{"compound": "monoclinic GaAl7N8", "space_group": "Cm", "system": "substitutional Zr on the Ga site (Zr_{Ga}), alloy with an ordered atomic arrangement", "method": "DFT-HSE06", "remark": "a lower state may be missing; this method missed its lab check on levels", "zero-phonon transition energy for hole capture by the q = 0 defect [eV]": 4.55, "reorganization energy for hole capture by the q = 0 defect [eV]": 0.81, "avg. phonon energy (h⁺ capture at q = 0) [meV]": 79, "lower bound on the electron–phonon coupling strength (Huang–Rhys S) for hole capture at defect charge 0": 10.2, "classical barrier height Eb for nonradiative h⁺ capture at q = 0 [eV]": 4.33, "photoluminescence peak energy for radiative recombination of a valence-band hole with the defect in charge state 0 [eV]": 3.74}
{"compound": "uncovered (110) face of molybdenum", "system": "Cl atom (in Cl3Mo; bonded to Mo, and to 3 Mo of the surface) of the adsorbed product of the step MoCl4* → MoCl3* + Cl* (earlier: MoCl5 dissociates at its bond to Cl), surface coverage 0.89 nm⁻²", "method": "PBEsol ΔSCF on r²SCAN+rVV10 geometries", "remark": "not checked against measurements; the product may have lower forms", "Cl 2p3/2 XPS chemical shift referenced to Cl bonded to H in the free HCl molecule after addition of the adsorbate-free surface's work function [eV]": -3.04}
{"compound": "the reaction Cu(hfac)(vtms)* → Cu(CF3C(O)CC(CF3)O)(vtms)* + H* on Al-terminated θ-CuAl2(001)", "system": "hfac: hexafluoroacetylacetonate, vtms: vinyltrimethylsilane, SiC5H12", "method": "r²SCAN+rVV10//rev-vdW-DF2", "remark": "the same calculation in rev-vdW-DF2 missed its lab check; it probably has a faster way to split", "ETS − EIS, with the adsorbed reactant as initial state [eV]": 1.69, "transition-state energy relative to the gas-phase reactant [eV]": -1.86}
{"compound": "α-cristobalite SiO2(101) surface with 4.9 single silanol groups/nm²", "system": "reaction O-InMe2* + NH2 → O-InMe(CH2)* + NH3 (hydrogen abstraction by a radical; following O-H* + InMe3 → O-InMe2* + CH4; the grafted In is bonded to one O and one OH of the surface), A_cell = 1.63 nm²", "method": "HSE06-D3(BJ)//r²SCAN+rVV10", "vacuum-aligned lowest empty level of the slab after reaction and purge of any gaseous product [eV]": -2.55}
{"compound": "InP", "space_group": "P63mc", "system": "inversion domain boundary of the type IDB* on (11-20), repeated every 30 Å", "method": "DFT-r2SCAN", "remark": "not checked against measurements; a shift away from the gap comes only from the repetition", "computed decrease in band gap [eV]": -0.031, "valence band edge shift with respect to the perfect crystal [eV]": -0.005, "conduction band offset relative to the perfect crystal (positive upward) [eV]": 0.025}
{"compound": "N_O defect in a-In-Ga-O (In/Ga = 1/2)", "system": "O site, d(Ga–O) = 1.94, 1.97 Å and d(In–O) = 2.19 Å in the defect-free cell", "method": "DFT-r2SCAN", "remark": "a learned potential made the glass; not checked against measurements, and a related check on crystals missed; one site in one model", "(+/-) defect level above the top of the valence band [eV]": 1.09}
{"compound": "orthorhombic RhSi", "space_group": "Pnma", "system": "(011) facet, outer planes as cut: Rh2/Rh2/Si2/Si2 at depths of 0.0/0.3/1.0/2.1 Å, axes: 5.6 × 3.1 × 6.4 Å", "method": "RPBE//rev-vdW-DF2", "remark": "not checked against measurements", "work function Φ [eV]": 4.46}
{"compound": "interstitial H in an Ru(0001)-electroded amorphous SiO2 stack with an areal O excess of 1.1 nm⁻²", "system": "3.2 Å deep in the electrode from interface 2, areal density 10.5×10¹³ cm⁻²", "method": "DFT-r2SCAN", "remark": "one site in one model; only its sign was checked against measurements", "change in n-type Schottky barrier height, ΔSBH_n (positive with rising EWF) [eV]": -0.01}